* amorphous indium gallium zinc oxide with an atomic ratio of In:Ga:Zn = 1:4:1, O atom (bonded to 2 Ga and 1 Zn; 2.92 Å from the defect) at an O vacancy holding one H (charge -1; as H on metal; the missing O was bonded to 3 Ga; nearest metals Ga at 1.8 Å, Ga at 2.2 Å, Ga at 2.4 Å, Ga at 2.8 Å and Zn at 3.2 Å): HSE06 on r2SCAN geometries (remark: such values missed their lab check; a learned potential made the glass; it may ionize in a larger cell; metals trap two of the electrons, and in HSE06 such forms are almost never as stable as charge +1) ¹⁷O quadrupolar coupling constant C_Q 5.19 MHz
* nickel silicide NiSi2 (space group Fm-3m, #225), chromium on the nickel site: RPBE (remark: not checked against measurements) trace of the relaxation volume tensor -2.7 Å³, rate of change of formation energy with (001) in-plane biaxial tensile strain 14 meV/%, strain derivative of the defect formation energy under uniaxial tension along [100] 4 meV/%